ωB97M-V/C-PCM//B3LYP-D4 with no outer waters and a literature proton hydration energy predicts that the solution-phase equilibrium [InF2(H2O)4]⁺ ⇄ [InF2(OH)(H2O)3] + H⁺ (solvent: water) (remark: the same calculation in ωB97M-V/SMD missed its lab check; a structure keeps a stray imaginary mode) has a pKa at 25 °C of 0.0. LC-ωPBE-D3(BJ)/SMD//B3LYP-D4 with no outer waters and a literature proton hydration energy gives the aqueous equilibrium [InCl2(H2O)4]⁺ ⇌ [InCl2(OH)(H2O)3] + H⁺ (remark: the same calculation in ωB97M-V/SMD missed its lab check; the method's mean absolute error on like measurements is 4.1 log units) a pKa at 25 °C of 6.1. PBE0-D3(BJ)/SMD//B3LYP-D4 with 12 explicit outer waters predicts that the aqueous-phase conversion of [AsO2(HO2)2]⁻ to [AsO2(HO2)2(OH)]²⁻ that consumes H2O and liberates H⁺ (ligand, in any protonation state: peroxide) (remark: the same calculation in ωB97M-V/SMD missed its lab check; the method's mean absolute error on like measurements is 2.2 log units; a structure keeps a stray imaginary mode) has a pKa at 25 °C of 9.9. LC-ωPBE-D3(BJ)/SMD//B3LYP-D4 with no outer waters and a literature proton hydration energy gives the aqueous-phase conversion of [GeF(OH)4]⁻ to [GeF(OH)5]²⁻ that consumes H2O and liberates H⁺ (remark: the same calculation in ωB97M-V/SMD missed its lab check; the method's mean absolute error on like measurements is 4.1 log units) a pKa at 25 °C of 21.7. DLPNO-CCSD(T)/CBS//B3LYP-D4 plus ωB97M-V/SMD solvation with no outer waters and a literature proton hydration energy predicts that the acid dissociation [VO2(H2O)4]⁺ ⇌ [VO(OH)3] + 2 H2O + H⁺ in water (remark: the same calculation in ωB97M-V/SMD missed its lab check; the method's mean absolute error on like measurements is 4.4 log units; a large T1 diagnostic) has a pKa at 25 °C of -0.1. ωB97M-V/SMD//B3LYP-D4 with 12 explicit outer waters plus a DLPNO-CCSD(T) correction found without them gives the aqueous acid–base equilibrium [MoO2Cl2(H2O)2] ⇌ H⁺ + [MoO2Cl2(OH)(H2O)]⁻ (remark: the same calculation in ωB97M-V/SMD missed its lab check; the method's mean absolute error on like measurements is 1.9 log units) a pKa at 25 °C of 4.0. ωB97M-V/SMD//B3LYP-D4 with 12 explicit outer waters predicts that the protolytic equilibrium [Hf(C2H5NO2)(OH)4(H2O)] ⇌ H⁺ + [Hf(C2H4NO2)(OH)4]⁻ + H2O in aqueous medium (ligand, in any protonation state: glycinate) (remark: this method missed its lab check; the method's mean absolute error on like measurements is 1.6 log units) has a pKa at 25 °C of 5.5 and a standard Gibbs energy of reaction at 25 °C of 31.2 kJ/mol. r2SCAN-D4/SMD//B3LYP-D4 with no outer waters and a literature proton hydration energy predicts that [RuF(OH)(H2O)4]²⁺(aq) ⇌ [RuF(OH)2(H2O)3]⁺(aq) + H⁺(aq) (remark: the same calculation in ωB97M-V/SMD missed its lab check; the method's mean absolute error on like measurements is 4.0 log units) has a pKa at 25 °C of -8.8. ωB97M-V/SMD//B3LYP-D4 with 12 explicit outer waters plus a DLPNO-CCSD(T) correction found without them gives the aqueous equilibrium [WO2(C2H4O2)(OH)2(H2O)] ⇌ [WO2(C2H3O2)(OH)2(H2O)]⁻ + H⁺ (ligand, in any protonation state: acetate) (remark: the same calculation in ωB97M-V/SMD missed its lab check; the method's mean absolute error on like measurements is 1.9 log units) a pKa at 25 °C of 1.4. ωB97M-V/SMD//B3LYP-D4 with 12 explicit outer waters predicts that the aqueous acid–base equilibrium [WO2F(OH)(H2O)2] ⇌ H⁺ + [WO2F(OH)2(H2O)]⁻ (remark: this method missed its lab check; the method's mean absolute error on like measurements is 1.6 log units) has a pKa at 25 °C of 1.2 and a standard Gibbs energy of reaction at 25 °C of 6.9 kJ/mol. PBE0-D3(BJ)/SMD//B3LYP-D4 with no outer waters and a literature proton hydration energy gives the aqueous equilibrium [AlCl(H2O)5]²⁺ ⇌ [AlCl(OH)(H2O)4]⁺ + H⁺ (remark: the same calculation in ωB97M-V/SMD missed its lab check; the method's mean absolute error on like measurements is 4.1 log units) a pKa at 25 °C of 0.9. PBE0-D3(BJ)/SMD//B3LYP-D4 with 12 explicit outer waters predicts that the dissociation C4H7NO4 ⇌ C4H6NO4⁻ + H⁺ in water (ligand, in any protonation state: L-aspartate) (remark: the method's mean absolute error on like measurements is 1.6 log units) has a pKa at 25 °C of 3.4. PBE0-D3(BJ)/SMD//B3LYP-D4 with no outer waters and a literature proton hydration energy predicts that the protolytic equilibrium [ReO3F(H2O)2] ⇌ H⁺ + [ReO3F(OH)]⁻ + H2O in aqueous medium (remark: the same calculation in ωB97M-V/SMD missed its lab check; the method's mean absolute error on like measurements is 4.1 log units) has a pKa at 25 °C of -0.8. r2SCAN-D4/SMD//B3LYP-D4 with 12 explicit outer waters predicts that the aqueous equilibrium [Ga(C4H5O6)(H2O)5]²⁺ ⇌ [Ga(C4H4O6)(H2O)4]⁺ + H2O + H⁺ (ligand, in any protonation state: L-tartrate) (remark: the same calculation in ωB97M-V/SMD missed its lab check; the method's mean absolute error on like measurements is 2.6 log units) has a pKa at 25 °C of -0.9. r2SCAN-D4/SMD//B3LYP-D4 with no outer waters and a literature proton hydration energy gives the aqueous equilibrium [Y(OH)3(H2O)4] ⇌ [Y(OH)4(H2O)2]⁻ + H2O + H⁺ (remark: the same calculation in ωB97M-V/SMD missed its lab check; the method's mean absolute error on like measurements is 4.0 log units) a pKa at 25 °C of 12.6. r2SCAN-D4/SMD//B3LYP-D4 with 12 explicit outer waters predicts that the aqueous equilibrium [La(OH)(H2O)7]²⁺ ⇌ [La(OH)2(H2O)6]⁺ + H⁺ (remark: the same calculation in ωB97M-V/SMD missed its lab check; the method's mean absolute error on like measurements is 2.6 log units) has a pKa at 25 °C of 7.1. ωB97M-V/SMD//B3LYP-D4 with no outer waters and a literature proton hydration energy predicts that the equilibrium H3P2O7⁻(aq) ⇌ H2P2O7²⁻(aq) + H⁺(aq) (ligand, in any protonation state: pyrophosphate) (remark: this method missed its lab check; the method's mean absolute error on like measurements is 3.0 log units) has a pKa at 25 °C of 0.5 and a standard Gibbs energy of reaction at 25 °C of 3.0 kJ/mol. r2SCAN-D4/SMD//B3LYP-D4 with no outer waters and a literature proton hydration energy gives the equilibrium C6H8N3O2⁻(aq) ⇌ C6H7N3O2²⁻(aq) + H⁺(aq) (ligand, in any protonation state: L-histidinate) (remark: the same calculation in ωB97M-V/SMD missed its lab check; the method's mean absolute error on like measurements is 3.4 log units) a pKa at 25 °C of 18.6. r2SCAN-D4/SMD//B3LYP-D4 with 12 explicit outer waters gives the acid dissociation [Bi(OH)2(H2O)4]⁺ ⇌ [Bi(OH)3(H2O)] + 2 H2O + H⁺ in water (remark: the same calculation in ωB97M-V/SMD missed its lab check; the method's mean absolute error on like measurements is 2.6 log units) a pKa at 25 °C of 4.9. ωB97M-V/SMD//B3LYP-D4 with no outer waters and a literature proton hydration energy predicts that the aqueous acid–base equilibrium [WO2(C2H4NO2)(OH)(H2O)] ⇌ H⁺ + [WO2(C2H4NO2)(OH)2]⁻ (ligand, in any protonation state: glycinate) (remark: this method missed its lab check; the method's mean absolute error on like measurements is 4.1 log units) has a pKa at 25 °C of 0.3 and a standard Gibbs energy of reaction at 25 °C of 2.0 kJ/mol. DLPNO-CCSD(T)/CBS//B3LYP-D4 plus ωB97M-V/SMD solvation with no outer waters and a literature proton hydration energy predicts that the dissociation C5H8O2 ⇌ C5H7O2⁻ + H⁺ in water (ligand, in any protonation state: acetylacetonate) (remark: the same calculation in ωB97M-V/SMD missed its lab check; the method's mean absolute error on like measurements is 3.2 log units) has a pKa at 25 °C of 15.4. r2SCAN-D4/SMD//B3LYP-D4 with no outer waters and a literature proton hydration energy predicts that the aqueous acid–base equilibrium [As(OH)3] ⇌ H⁺ + [AsO(OH)2]⁻ (remark: the same calculation in ωB97M-V/SMD missed its lab check; the method's mean absolute error on like measurements is 4.0 log units) has a pKa at 25 °C of 14.3. ωB97M-V/C-PCM//B3LYP-D4 with no outer waters and a literature proton hydration energy gives the aqueous equilibrium [Ge(OH)(H2O)3]⁺ ⇌ [Ge(OH)2(H2O)] + H2O + H⁺ (remark: the same calculation in ωB97M-V/SMD missed its lab check) a pKa at 25 °C of -6.0. LC-ωPBE-D3(BJ)/SMD//B3LYP-D4 with no outer waters and a literature proton hydration energy gives the protolytic equilibrium [Ga(C2H6O7P2)(OH)(H2O)3] ⇌ H⁺ + [Ga(C2H5O7P2)(OH)(H2O)2]⁻ + H2O in aqueous medium (ligand, in any protonation state: 1-hydroxyethane-1,1-diphosphonate) (remark: the same calculation in ωB97M-V/SMD missed its lab check; the method's mean absolute error on like measurements is 4.1 log units) a pKa at 25 °C of 1.8.